1. In7Si [No. 160]: DFT-r2SCAN average volume per atom 25 Å³ per atom
2. FeNi4Sn4 [No. 194], double counting: fixed, bands: pbesol, kelvin: 600: PBEsol+DMFT at 600 K with a fixed double counting spectral weight on magnetic ions normalised to the total at the poorer edge of the DMFT energy gap, assigned 0 if there is no gap or a broad band sets it 0.00 %
3. TlSbTe2 (thallium antimony telluride) [No. 166]: r2SCAN+rVV10 heat of formation -0.2 eV per atom
4. BaGa2O6Ti [No. 160]: DFT-r2SCAN heat of formation -2.7 eV per atom